DFT results

[HSE06 on r2SCAN geometries] amorphous In-Ga-Zn-O (In:Ga:Zn = 2:1:2), O atom (bonded to 1 In and 2 Ga; to 2 In and 2 Ga without the defect; 3.04 Å from the defect) at an O vacancy (charge 0; the missing O was bonded to 1 In, 1 Ga and 2 Zn; nearest metals Zn at 1.6 Å, Ga at 1.8 Å, Zn at 1.8 Å, In at 2.9 Å and Zn at 3.4 Å) (remark: such values missed their lab check; a learned potential made the glass): ¹⁷O QCC (C_Q) = 4.73 MHz
[DD-RSH-CAM] cristobalite-like GeSe2 (space group I-42d), interstitial B atom (B_i) (remark: a lower state may be missing; this method missed its lab check): lowest stable charge state = -1 e
[rev-vdW-DF2//r2SCAN+rVV10] Zr(NEtMe)4 adsorbed on amorphous SiO2 with 4.1 Si-CH3 per nm², coverage 0.69 per nm², intact (remark: not checked against measurements; one small patch, and a learned potential made the glass): adsorption energy E_ads (negative = exothermic) = -0.79 eV
[HSE06] sinoite (Si2N2O), pair made of a missing O atom and C on the N site (V_O–C_N), charge 0, spin 1/2, about C1 symmetry, nucleus: Si with 1 O at 1.63 Å, 2 N at 1.72 to 1.73 Å and 1 C at 1.81 Å, 1.81 Å from the atom with the most spin (remark: the isotropic part lacks core polarization): ²⁹Si A-tensor principal component of least magnitude = 32.8 MHz, ²⁹Si hyperfine parameter A2 (principal values ordered by magnitude) = 35.8 MHz, ²⁹Si principal hyperfine coupling constant of largest magnitude = 37.2 MHz
[rev-vdW-DF2] PhSH adsorbed on bare W(110), adsorbed as the whole molecule, 0.88 per square nanometre (remark: the same calculation in r2SCAN+rVV10 missed its lab check; at best metastable, as a reacted form is lower in r2SCAN+rVV10): adsorption energy E_ads (negative = exothermic) = -3.39 eV
[r2SCAN ΔSCF on HSE06 geometries] nitrided SiO2/4H-SiC(11-20), N atom (bonded to 3 Si at 1.69 to 1.85 Å; 1.7 Å from the defect's centre; 0.8 Å into the 4H-SiC from the interface) at a Si dangling bond (backed by two C and one N) (charge +1; 0.9 Å into the 4H-SiC from the interface) in a stack (remark: atoms' shifts narrowly missed their lab check; one small model of the interface): ΔBE (N 1s, same atom, with defect minus without) = 1.05 eV
[r2SCAN] Σ3 (111)[1-10] symmetric tilt CSL boundary in CsCl-type IrAl with Ir substituted by Al, substituting on the most compressed Ir site, one antisite atom per 0.62 nm² (remark: not checked against measurements): segregation energy from substitutional solution in the IrAl bulk (negative when the solute is bound) = -0.95 eV
[r2SCAN + spin-orbit coupling + Boltzmann transport with a constant relaxation time] tetragonal ZrNi2Al5 (space group I4/mmm), crystal structure from r2SCAN (remark: the same calculation in r2SCAN missed its lab check on Hall coefficients for a constant mean free path; so anisotropic that a polycrystal's value can lie far from the mean): weak-field ordinary Hall coefficient at 295 K with the magnetic field along the a axis = 1.79 ×10⁻¹⁰ m³/C, ordinary weak-field Hall coefficient at 295 K with the field along the c axis (negative for electron-like carriers) = -0.080 ×10⁻¹⁰ m³/C, low-field ordinary Hall constant at 295 K, averaged over field directions (positive if hole-like) = 1.17 ×10⁻¹⁰ m³/C
[LDA on r2SCAN+rVV10 geometries] the 180° domain wall on (010) in polar orthorhombic (Pca21) Hf0.5Zr0.5O2, with the tetragonal pattern reversed and the polar layers in register, which is locally Pbca, cations ordered in planes that alternate along c, at -3% biaxial strain across the polar axis (remark: not checked against measurements): γDW = -85 mJ/m², wall-migration barrier for the entire wall advancing one step, each O staying in its own cation tetrahedron = 376.1 mJ/m²
[ωB97M-V//ωB97X-D3(BJ)] the gas-phase dissociation NiMe⁻ → Ni + CH3⁻ (remark: not checked against measurements; the double hybrid and the other functionals disagree; a ground state's spin is unsure): fragmentation energy at 0 K = 2.94 eV
[PBEsol] polar orthorhombic (Pca21) Hf0.5Zr0.5O2 with Ti on 12.5% of the cation sites, (001) film at 0% biaxial strain, one quasi-random Hf14Zr14Ti4O64 cell, single domain, axis 1 the long one and 3 along the polarization as counted from fluorite (remark: not checked against measurements): elastic stiffness C11 = 293 GPa, elastic stiffness C22 = 365 GPa, elastic stiffness C33 = 355 GPa, elastic stiffness C23 = 110 GPa, elastic stiffness C13 = 71 GPa, elastic stiffness C12 = 106 GPa
[r2SCAN-D4/SMD//B3LYP-D4 with no outer waters] aqueous half-reaction [Co(OH)4(H2O)2]⁻ + H⁺ + e⁻ ⇌ [Co(OH)3(H2O)]⁻ + 2 H2O (remark: the same calculation in ωB97M-V/SMD missed its lab check; the method's mean absolute error on like measurements is 0.26 V): standard reduction potential on the SHE scale = 0.97 V